formula	symmetry	case	theory	remark	result
TaN	-	(10-10)-cut slab, about 8 Å thick, with W for the outermost Ta	revPBE	-	mean density of states in a window of roughly ±0.2 eV centred on E_F 0.753 states/eV per atom
CdAl (10-10) surface	R-3m	3.4 Å film	DFT-PBEsol	doubtful	mean density of states in a window of roughly ±0.2 eV centred on E_F 0.494 states/eV per atom
CoNiCuAl3 (010) surface	Amm2	6.1 Å film	DFT-PBEsol	-	mean density of states in a window of roughly ±0.2 eV centred on E_F 0.484 states/eV per atom
CuFeSe2	P3m1	-	DFT-PBEsol	-	mean density of states in a window of roughly ±0.2 eV centred on E_F 1.055 states/eV per atom; ⟨v_F⟩ 1.924 10⁵ m/s; electron spin polarization in an energy window around E_F -36.32 %; largest local magnetic moment (spin contribution) 3.173 μB
WTiC2	R-3m	-	DFT-PBEsol	-	mean density of states in a window of roughly ±0.2 eV centred on E_F 0.306 states/eV per atom; ⟨v_F⟩ 6.115 10⁵ m/s
MoPt2-type VPt2	Immm	-	DFT-PBE	-	mean density of states in a window of roughly ±0.2 eV centred on E_F 0.721 states/eV per atom; ⟨v_F⟩ 4.452 10⁵ m/s
Rh (111) surface	-	8.8 Å film	DFT-r2SCAN	-	mean density of states in a window of roughly ±0.2 eV centred on E_F 1.556 states/eV per atom
TiCrC2	R-3m	-	RPBE	-	mean density of states in a window of roughly ±0.2 eV centred on E_F 0.468 states/eV per atom; ⟨v_F⟩ 2.933 10⁵ m/s